First-principles data

* Si(001)–Si4O5N2 interface, N atom (bonded to 3 Si at 1.74 to 1.75 Å; 2.8 Å from the defect's centre; 1.4 Å into the amorphous Si4O5N2 from the interface) at a Si dangling bond (backed by three Si, a centre of the Pb family) with N in place of the Si (charge 0; 0.8 Å into the Si from the interface) in a stack: HSE06 (remark: one small model of the interface) intrinsic-atomic-orbital (IAO) charge of N (ground state) -1.13 e
* chlorinated α-Al2O3(0001), with 5.1 terminal Cl and 5.1 bridging OH per nm², reaction O-H* + Zr(NMe2)4 → O-Zr(NMe2)3* + HNMe2 (first ligand exchange), 1.37 nm² cell: transition-state theory on rev-vdW-DF2//r2SCAN+rVV10 (remark: r2SCAN+rVV10 missed its lab check on barriers; a higher saddle may lie on the way; a lower path may exist) log10 of the rate constant of crossing the barrier in s⁻¹ (from an intermediate, 100 °C) -33.9, log10 of the rate constant of crossing the barrier in s⁻¹ (from an intermediate, 200 °C) -24.0, log10 of the rate constant of crossing the barrier in s⁻¹ (from an intermediate, 300 °C) -17.5, log10 of the rate constant of crossing the barrier in s⁻¹ (from an intermediate, 400 °C) -13.0
* O vacancy close to the Ge(111)/GeO2 interface, z = 2.3 Å into a-GeO2 (z = 0 at interface 1), bonding neighbors: 2 Ge: HISS (remark: one site in one model; one charge is only metastable; the carrier is trapped on other atoms nearby; the same calculation in HSE06 missed its lab check) transition level above valence band of Ge (0/-2) 1.54 eV
* ferroelectric orthorhombic (Pca2_1) HfO2 with 3.12% uncompensated oxygen vacancies (per O site), Hf32O62 supercell of a (001) film at +2% biaxial strain, uniform switching path where polar and spacer layers trade places in function: HSE06 on r2SCAN+rVV10 geometries (remark: not checked against measurements; the path passes a structure below both polar states) switching barrier 26.2 meV per formula unit
* amorphous InGaZnO4 with 6.9 OH/nm², reaction O-WCl4* + H2O → O-WCl3(OH)* + HCl (co-reactant's ligand exchange; following O-H* + WCl5 → O-WCl4* + HCl; the grafted W is bonded to one O and one OH of the surface), periodic surface cell, 1.16 nm²: RPBE//r2SCAN+rVV10 (remark: not checked against measurements; one patch of a glass that a learned potential made; the reference surface relaxed to a lower form; the starting fragment isn't quite the equation's) adsorption energy before reaction (negative if bound) -0.29 eV
* Ge(110) with top-site H termination (one H per top Ge atom) and 2.2 Cl per nm² substituted for H, removal of one surface atom as GeCl2(g), 1.36 nm^2 surface supercell: rev-vdW-DF2//r2SCAN+rVV10 (remark: not checked against measurements; an upper bound) removal energy (at the easiest site found, with any ligands taken from the surface) 3.10 eV
* Mo atom inserted into amorphous Ga2O3, net charge +4, Fermi energy at midgap, cell average over ground-state sites: r2SCAN+rVV10 on r2SCAN geometries (remark: not checked against measurements; a learned potential made the glass; charge or spin leaves the guest in some cells) solution energy (against bulk Mo) -3.01 eV
* C–N bond scission of adsorbed CN to C* and N* on Pt(111): rev-vdW-DF2 (remark: not checked against measurements) reaction energy (each species adsorbed separately) -0.15 eV
* O in-diffusion at the Si/Ti-terminated C54-TiSi2(131) surface, axes a < b < c, the most weakly bound atom of an adsorbed layer of 5.4 O atoms/nm² (4 per cell), with the others left on the surface, from its most stable site on the surface to that up to 2.15 Å deep: RPBE on rescaled rev-vdW-DF2 geometries (remark: not checked against measurements; a lower route may have been missed; the saddle leads to a state with another adatom moved) overall barrier (without zero-point energy) 1.95 eV
* amorphous In-Ga oxide (In:Ga = 2:1), O atom (bonded to 2 In and 1 Ga; 3.80 Å from the defect) at an O vacancy holding one H (charge +1; as H on metal; the missing O was bonded to 2 In and 1 Ga; nearest metals Ga at 1.9 Å, In at 2.1 Å, In at 2.2 Å, In at 3.4 Å and In at 3.6 Å): HSE06 on r2SCAN geometries (remark: such values missed their lab check; a learned potential made the glass) quadrupole coupling C_Q of ¹⁷O 5.04 MHz
* gaseous TiCp(OH), name: (cyclopentadienyl)(hydroxo)titanium: binary-encounter-Bethe (BEB) theory on G0W0 levels//ωB97X-D3(BJ) (remark: not checked against measurements) peak total electron-impact ionization cross section 18.7 Å², electron energy at the peak of the ionization cross section 74 eV
* ZrCp(NMe2)3 adsorbed on aminated monoclinic HfO2(001), with 3.8 bridging NH2 and 3.8 bridging OH per nm², molecular adsorbate, areal density 0.95 nm⁻²: r2SCAN+rVV10 (remark: the surface is metastable, as it has a lower form) net Bader charge on the adsorbate 0.01 e, vacuum level shift on adsorption -0.15 eV
* a regular O atom near the interface of SiO2 on 4H-SiC(1-100), 2.0 Å into the amorphous SiO2 from interface 1, total charge +1, reaction: among the atoms of H in a bond of the channel, a step that breaks C-H and forms O-H: r2SCAN + harmonic transition-state theory (remark: one path at one site in one model; a more direct path may be much lower; only H's modes are counted; no tunnelling; not checked against measurements) kinetic isotope effect on the forward rate, hydrogen over deuterium (at 125 °C) 3.1, kinetic isotope effect on the forward rate, hydrogen over deuterium (at 400 °C) 2.1
* a-InGaZnO (In:Ga:Zn = 1:3:6), In atom (neighbours O at 2.05, 2.07, 2.16 and 2.18 Å; nearest metal Zn at 3.04 Å; 3.99 Å from the defect) at an O vacancy holding one H (charge 0; as H on metal; the missing O was bonded to 2 Ga and 2 Zn; nearest metals Ga at 1.8 Å, Ga at 2.1 Å, Zn at 2.5 Å, Zn at 2.9 Å and Zn at 2.9 Å): HSE06 on r2SCAN geometries (remark: not checked against measurements; a learned potential made the glass; this method's Ga and In couplings were 30 to 70% too small in two measured radicals; the isotropic part lacks core polarization; this form is never the stable one in HSE06) isotropic ¹¹⁵In hyperfine coupling 490 MHz, principal ¹¹⁵In hyperfine value (smallest in size) 455 MHz, principal ¹¹⁵In hyperfine value (middle in size) 462 MHz, principal ¹¹⁵In hyperfine value (largest in size) 552 MHz
* wurtzite aluminum nitride in P63mc, Al_N, N↑ − N↓ equivalent to 2 μB at q = +2 and 3 μB at q = +1: r2SCAN + one-dimensional multiphonon theory with HSE06 coupling (remark: other routes probably dominate; such values missed their lab check badly, and real capture can be far faster) direct multiphonon capture cross-section at 300 K (electron capture at charge +2) 1.2e-19 cm²
* amorphous gallium-zinc oxide (1:2 Ga:Zn), Zn atom (bonded to 5 O; to 4 O without the defect; 2.44 Å from the defect) at interstitial H (charge -1; as a hydroxyl; nearest metals Zn at 2.2 Å, Zn at 2.4 Å, Zn at 2.5 Å, Zn at 2.6 Å and Zn at 2.7 Å): HSE06 on r2SCAN geometries (remark: such values missed their lab check; a learned potential made the glass; metals trap two of the electrons, and in HSE06 such forms are almost never as stable as charge +1; includes a lasting rearrangement of the glass) quadrupole coupling C_Q of ⁶⁷Zn 11.1 MHz